Simulation summary

With WC, we obtain for Al substituting for Sn in Ba3LaSn2O9 (space group P-3m1) (1 in 4) a density of states within about 0.4 eV of the Fermi level of 0.686 states/eV per atom.
Calculations on the (100) surface of Pd4Au4Ag (space group I4/mmm) (16.9 Å film) with HSE06 (remark: doubtful: it includes the strain energy of another functional's geometry) yield a surface energy of 1.4 J/m2.
With HSE06, we obtain for a neutral calcium antisite on the potassium site (Ca_K) (site 2 of 2) in monoclinic K₂CaSnO₄ (space group P2/m) (32-atom cell, from the pure elements) (remark: doubtful: it includes the strain energy of another functional's geometry) a defect formation energy of -0.8 eV.
Calculations on an antimony atom occupying a germanium lattice site (Sb_Ge) (next to 4 Ge) in trigonal GeSi₂ (space group P-3m1) (1 in 16) with HSE06 yield a computed widest gap near the Fermi level of 0.738 eV and a computed gap between filled and empty levels of 0.000 eV.